Simulation summary

Crystal	System	Method	Remark	Ga 2p3/2 relative binding energy (substrate line set to zero) [eV]
hydroxylated β-Ga2O3(010), with 5.8 terminal OH and 5.8 bridging OH per nm²	surface Ga atom (bonded to 5 O, and to O of the adsorbate; 1.7 Å below the adsorbate-free surface's top heavy atom) beside reacted HCOOH (split into CHO2 (on Ga) and H (on O)), coverage 0.73 per nm²	PBEsol ΔSCF on r2SCAN+rVV10 geometries	its lab check passed, but had no case like this; other products may be lower	0.00
GaN(10-10) with coadsorbed NH2 and H, one on each first-layer Ga and N atom, respectively	surface Ga atom (bonded to 3 N, and to S of the adsorbate; 1.8 Å below the adsorbate-free surface's top heavy atom) beside the adsorbed product of the step NH2* + H2S → SH* + NH3, at a coverage of 1.01/nm²	HSE06 ΔSCF on r2SCAN+rVV10 geometries	its lab check passed, but had no case like this; the product may have lower forms	0.29